Computed values

| Formula | Case | Method | Remark | Result |
|---|---|---|---|---|
| otherwise H-covered Si(001)-(2×1) with SB steps (rebonded) | reaction SiH4(g) → SiH3* + H* (dissociative adsorption; SiH3 goes to the Ge atom and H to the Si atom) at two neighbouring rebonded atoms at a step's foot (bare Si and bare Ge), 4.73 nm² supercell | HSE06-D3(BJ)//r²SCAN+rVV10 | r2SCAN+rVV10 missed its lab check on barriers | activation barrier from the adsorbed state 0.15 eV; ΔETS with reactants at infinite separation as reference -0.30 eV; ΔE‡_rev 2.12 eV |
| hydroxylated (101) surface of α-cristobalite SiO₂, 4.9 OH nm⁻², all single silanols | reaction O-H* + SiMe3Cl + NH3 → O-SiMe3* + NH3·HCl (first ligand exchange), 1.63 nm² supercell | ωB97M-V//r²SCAN+rVV10 with a CCSD(T) cluster correction | r2SCAN+rVV10 missed its lab check on barriers; a higher saddle may lie on the way; the saddle covers only a later part of the step | Ea (relative to the path's starting point) 1.11 eV; ΔETS with reactants at infinite separation as reference -0.37 eV; ΔE‡_rev (adsorbed products) 1.22 eV |
| bare Si(001)-(2×1) surface with rebonded SB steps | reaction BH3(g) → BH2* + H* (dissociative adsorption) at the two atoms of the upper terrace's last dimer (bare Si and bare Si), 4.73 nm² supercell | HSE06-D3(BJ)//r²SCAN+rVV10 | r2SCAN+rVV10 missed its lab check on barriers; the steps were kept buckled, though a level form with spins is lower in some methods | activation barrier from the adsorbed state 0.10 eV; ΔETS with reactants at infinite separation as reference -2.02 eV; ΔE‡_rev 0.01 eV |
| a-Si₃N₄ with 4.3 NH₂/nm² and 4.3 NH/nm² | etch step (*N)3Si(NH2) + HF(g) → (*N)2SiF(NH2) + *NH (HF breaking the Si-N back bond, with a neighbouring group of the surface as the proton's relay), reaction site: Si, initial bonds to N: 1.73, 1.73, 1.79 and 1.79 Å, bond broken: 1.79 Å, cell area: 1.16 nm² | r²SCAN+rVV10 | this method missed its lab check on barriers; a higher saddle may lie on the way; its edge-sharing tetrahedra may be unusually reactive; one patch of a glass that a learned potential made; one site of one small amorphous model; the surface is metastable, as it has a lower form | energy barrier from the adsorbed reactants to the transition state 1.43 eV; saddle-point energy relative to the separated-reactant asymptote 0.42 eV; backward activation energy Ea,b 2.56 eV |
| clean Si(001)-2×1, with one As atom just under the site | reaction SiH2Cl2(g) → SiHCl2* + H* (dissociative adsorption) at the two atoms of one dimer (bare Si and bare Si), 2.36 nm² cell | rev-vdW-DF2//r²SCAN+rVV10 | r2SCAN+rVV10 missed its lab check on barriers | activation barrier from the adsorbed state 0.29 eV; ΔETS with reactants at infinite separation as reference -0.04 eV; ΔE‡_rev 1.93 eV; overall kinetic barrier (largest cumulative energy climb between any state and a later one) 0.29 eV |